Ga dangling bond (backed by three N) with added H near the interface of Al2O3 on Al0.25Ga0.75N(0001), in the Al₀.₂₅Ga₀.₇₅N, 0.8 Å away from interface 1 with Al₂O₃, gallium face (0001); HISS (remark: one site in one model; a metastable level in HSE06; a lower structure may be missing; the passivant doesn't stay bonded at the defect; the defect moves or rebonds away from this site; the same calculation in HSE06 missed its lab check); Fermi level position above the Al₀.₂₅Ga₀.₇₅N VBM where the stable charge state changes between +2 and +1: 2.76 eV; Fermi level position above the Al₀.₂₅Ga₀.₇₅N VBM where the stable charge state changes between +1 and 0: 1.08 eV
N vacancy in the near-interface region of Si₃N₄ on polar-face Al₀.₂₅Ga₀.₇₅N, 4.0 Å into amorphous Si₃N₄ from interface 2 (N face, (0001̄), of Al₀.₂₅Ga₀.₇₅N), site bonded to 3 Si; r2SCAN (remark: one site in one model; a metastable level in HSE06; the same calculation in HSE06 missed its lab check); Fermi level position above the Al₀.₂₅Ga₀.₇₅N VBM where the stable charge state changes between +2 and +1: 0.95 eV
Ga dangling bond (backed by three N) with Si in place of the Ga near the interface of SiO2 on the polar faces of Al0.25Ga0.75N, 0.6 Å deep in Al₀.₂₅Ga₀.₇₅N, measured from interface 1, its cation face (0001) adjoining SiO₂; TASK (remark: one site in one model; one charge is only metastable; the defect moves or rebonds away from this site; the same calculation in HSE06 missed its lab check); Fermi level position above the Al₀.₂₅Ga₀.₇₅N VBM where the stable charge state changes between 0 and -2: 3.74 eV; Fermi level position above the Al₀.₂₅Ga₀.₇₅N VBM where the stable charge state changes between -1 and -2: 3.86 eV
N vacancy near the pseudomorphic Al₀.₂₅Ga₀.₇₅N/GaN(0001) interface, 1.6 Å deep in GaN from interface 1, the Ga-polar (0001) face of GaN in contact with Al₀.₂₅Ga₀.₇₅N, 4-fold Ga coordinated; HSE06 (remark: one site in one model; this method missed its lab check); Fermi level position above the Al₀.₂₅Ga₀.₇₅N VBM where the stable charge state changes between +1 and 0: 3.31 eV; E_CBM(Al₀.₂₅Ga₀.₇₅N) − ε(+1/0): 0.41 eV; Fermi level position above the GaN VBM where the stable charge state changes between 0 and -1: 3.15 eV; E_CBM(GaN) − ε(0/-1): 0.06 eV; Fermi level position above the Al₀.₂₅Ga₀.₇₅N VBM where the stable charge state changes between 0 and -1: 3.38 eV; E_CBM(Al₀.₂₅Ga₀.₇₅N) − ε(0/-1): 0.34 eV